Computed values

a collision-limit estimate on PBE0-D3(BJ) gives the gas-phase reaction [Al(SiH3)3]2 → 2 Al(SiH3)3 (remark: not checked against measurements) a log10 of an upper bound on the high-pressure rate constant in s⁻¹ at 200 °C of 4.5, a log10 of an upper bound on the high-pressure rate constant in s⁻¹ at 300 °C of 7.1 and a log10 of an upper bound on the high-pressure rate constant in s⁻¹ at 400 °C of 9.0.

a collision-limit estimate on PBE0-D3(BJ) predicts that the gas-phase reaction Cr(CO)5(NCMe) → Cr(CO)5 + MeCN (NCMe: acetonitrile) (remark: not checked against measurements) has a log10 of an upper bound on the high-pressure rate constant in s⁻¹ at 200 °C of 3.6, a log10 of an upper bound on the high-pressure rate constant in s⁻¹ at 300 °C of 6.1 and a log10 of an upper bound on the high-pressure rate constant in s⁻¹ at 400 °C of 7.9.

a collision-limit estimate on ωB97M(2)//PBE0-D3(BJ) gives the gas-phase reaction Pt(PF3)4 → Pt(PF3)3 + PF3 (remark: not checked against measurements) a log10 of an upper bound on the high-pressure rate constant in s⁻¹ at 200 °C of 6.9, a log10 of an upper bound on the high-pressure rate constant in s⁻¹ at 300 °C of 9.3 and a log10 of an upper bound on the high-pressure rate constant in s⁻¹ at 400 °C of 11.0.

a collision-limit estimate on CCSD(T)//PBE0-D3(BJ) gives the gas-phase reaction Mo(EtCp)(CO)2(NO) → Mo(CO)2(NO) + EtCp (remark: not checked against measurements; a large T1 diagnostic; the program warned about an electronic state) a log10 of an upper bound on the high-pressure rate constant in s⁻¹ at 200 °C of -35.9, a log10 of an upper bound on the high-pressure rate constant in s⁻¹ at 300 °C of -25.9 and a log10 of an upper bound on the high-pressure rate constant in s⁻¹ at 400 °C of -18.9.

a collision-limit estimate on CCSD(T)//PBE0-D3(BJ) predicts that the gas-phase reaction Ag(allyl) → Ag + allyl (remark: not checked against measurements; the program warned about an electronic state) has a log10 of an upper bound on the high-pressure rate constant in s⁻¹ at 200 °C of 1.2.

a collision-limit estimate on PBE0-D3(BJ) gives the gas-phase reaction MoCl4(NMe2) → MoCl4 + NMe2 (remark: not checked against measurements) a log10 of an upper bound on the high-pressure rate constant in s⁻¹ at 200 °C of 0.6.

a collision-limit estimate on ωB97M-V//PBE0-D3(BJ) gives the gas-phase reaction Ti(OH)(OMe)3 → Ti(OMe)3 + OH (remark: not checked against measurements) a log10 of an upper bound on the high-pressure rate constant in s⁻¹ at 200 °C of -28.7, a log10 of an upper bound on the high-pressure rate constant in s⁻¹ at 300 °C of -20.5 and a log10 of an upper bound on the high-pressure rate constant in s⁻¹ at 400 °C of -14.8.

a collision-limit estimate on CCSD(T)//PBE0-D3(BJ) predicts that the gas-phase reaction [GaCl2(OAc)]2 → 2 GaCl2(OAc) (remark: not checked against measurements) has a log10 of an upper bound on the high-pressure rate constant in s⁻¹ at 200 °C of 7.9, a log10 of an upper bound on the high-pressure rate constant in s⁻¹ at 300 °C of 10.0 and a log10 of an upper bound on the high-pressure rate constant in s⁻¹ at 400 °C of 11.4.

a collision-limit estimate on PBE0-D3(BJ) predicts that the gas-phase reaction AlMe2(SiH3) → AlMe2 + SiH3 (remark: not checked against measurements) has a log10 of an upper bound on the high-pressure rate constant in s⁻¹ at 200 °C of -13.9, a log10 of an upper bound on the high-pressure rate constant in s⁻¹ at 300 °C of -8.4 and a log10 of an upper bound on the high-pressure rate constant in s⁻¹ at 400 °C of -4.6.

a collision-limit estimate on ωB97M-V//PBE0-D3(BJ) predicts that the gas-phase reaction Fe(triaz)2 → Fe(triaz) + triaz (triaz: 1,3-diisopropyltriazenido) (remark: not checked against measurements; a ground state's spin is unsure) has a log10 of an upper bound on the high-pressure rate constant in s⁻¹ at 300 °C of -17.0.

a collision-limit estimate on ωB97M-V//PBE0-D3(BJ) gives the gas-phase reaction [IrCl(PF3)2]2 → 2 IrCl(PF3)2 (remark: not checked against measurements) a log10 of an upper bound on the high-pressure rate constant in s⁻¹ at 200 °C of -6.6, a log10 of an upper bound on the high-pressure rate constant in s⁻¹ at 300 °C of -2.0 and a log10 of an upper bound on the high-pressure rate constant in s⁻¹ at 400 °C of 1.2.

a collision-limit estimate on PBE0-D3(BJ) predicts that the gas-phase reaction [ZnMe(OMe)]2 → 2 ZnMe(OMe) (remark: not checked against measurements) has a log10 of an upper bound on the high-pressure rate constant in s⁻¹ at 200 °C of 2.2, a log10 of an upper bound on the high-pressure rate constant in s⁻¹ at 300 °C of 5.0 and a log10 of an upper bound on the high-pressure rate constant in s⁻¹ at 400 °C of 7.1.

a collision-limit estimate on ωB97M(2)//PBE0-D3(BJ) gives the gas-phase reaction Ti(OMe)3(OEt) → Ti(OMe)3 + OEt (remark: not checked against measurements) a log10 of an upper bound on the high-pressure rate constant in s⁻¹ at 200 °C of -23.1, a log10 of an upper bound on the high-pressure rate constant in s⁻¹ at 300 °C of -15.4 and a log10 of an upper bound on the high-pressure rate constant in s⁻¹ at 400 °C of -10.1.

a collision-limit estimate on ωB97M(2)//PBE0-D3(BJ) gives the gas-phase reaction CuCp(PMe3) → CuCp + PMe3 (remark: not checked against measurements) a log10 of an upper bound on the high-pressure rate constant in s⁻¹ at 200 °C of -9.4, a log10 of an upper bound on the high-pressure rate constant in s⁻¹ at 300 °C of -4.6 and a log10 of an upper bound on the high-pressure rate constant in s⁻¹ at 400 °C of -1.3.

a collision-limit estimate on CCSD(T)//PBE0-D3(BJ) gives the gas-phase reaction YCl2(OMe) → YCl2 + OMe (remark: not checked against measurements) a log10 of an upper bound on the high-pressure rate constant in s⁻¹ at 200 °C of -36.8, a log10 of an upper bound on the high-pressure rate constant in s⁻¹ at 300 °C of -27.2 and a log10 of an upper bound on the high-pressure rate constant in s⁻¹ at 400 °C of -20.5.

a collision-limit estimate on CCSD(T)//PBE0-D3(BJ) predicts that the gas-phase reaction Os(PF3)5 → Os(PF3)4 + PF3 (remark: not checked against measurements) has a log10 of an upper bound on the high-pressure rate constant in s⁻¹ at 300 °C of 1.0.

a collision-limit estimate on CCSD(T)//PBE0-D3(BJ) gives the gas-phase reaction [RhCl(CO)2]2 → 2 RhCl(CO)2 (remark: not checked against measurements) a log10 of an upper bound on the high-pressure rate constant in s⁻¹ at 200 °C of -8.8, a log10 of an upper bound on the high-pressure rate constant in s⁻¹ at 300 °C of -3.8 and a log10 of an upper bound on the high-pressure rate constant in s⁻¹ at 400 °C of -0.2.